Computed values

According to HSE06 ΔSCF on r2SCAN+rVV10 geometries, a surface Si atom (bonded to 4 O, and to O of the adsorbate; 1.5 Å below the adsorbate-free surface's top heavy atom) beside intact adsorbed CF3COOH on surface of dried amorphous SiO2, with exposed Si atoms under strain and 1.4 free OH per square nanometre (θ = 0.69 nm⁻²) (remark: its lab check passed, but had no case like this; one small patch, and a learned potential made the glass; the surface is metastable, as it has a lower form; at best metastable, as a reacted form is lower) has a Si 2p3/2 core ionization energy (relative to the vacuum level of the surface with no adsorbate, calibrated using one experimental peak) of 109.58 eV and a Si 2p3/2 binding energy shift relative to the substrate peak of 0.73 eV.

At the HSE06 ΔSCF on r2SCAN+rVV10 geometries level, a surface Si atom (bonded to 3 Si, and to C of the adsorbate; 1.5 Å below the adsorbate-free surface's top heavy atom) beside reacted InMe3 (split into C2H6FIn (with F from the slab, with no bond to the surface) and CH3 (on Si)) on F/Si(100)-(2×1) (1 ML, one F per dimer atom) (θ = 0.85 nm⁻²) (remark: its lab check passed, but had no case like this; other products may be lower) shows a Si 2p3/2 core ionization energy (relative to the vacuum level of the surface with no adsorbate, calibrated using one experimental peak) of 105.88 eV and a Si 2p3/2 binding energy shift relative to the substrate peak of 0.16 eV.